Simulation summary

* aminated monoclinic HfO2(001), with 3.8 bridging NH2 and 3.8 bridging OH per nm², band of the O-H stretch of hydrogen-bonded OH bonded to two Hf and Mo (one mode per cell) at the reacting site after the step N-H* + MoO2Cl2 → N-MoO2Cl* + HCl, 1.1 nm² cell: rev-vdW-DF2 (remark: the product may have lower forms) mean bond distance of the stretching bonds 0.983 Å
* wurtzite AlN alloyed with Be and Ge at 8.33% and 8.33% of the cation sites, respectively, σ = 0, Al40Be4Ge4N48 SQS (one configuration), lowest path found for P reversal of 48 f.u., no constraint on the path: DFT (LDA) (remark: not checked against measurements) barrier height for polarization switching 86.9 meV per formula unit